amorphous InGaZnO4 cooled from the melt at 270 K/ps, In atom (bonded to 5 O; 3.99 Å from the defect) at interstitial H (charge -1; as H on metal; nearest metals Ga at 1.6 Å, Zn at 2.3 Å, Zn at 2.5 Å, In at 3.1 Å and Ga at 3.1 Å) by LAK on r2SCAN geometries (remark: such values missed their lab check, which had only other elements; a learned potential made the glass; usually not the lowest form at this charge) → indium-115 quadrupolar coupling C_Q 311 MHz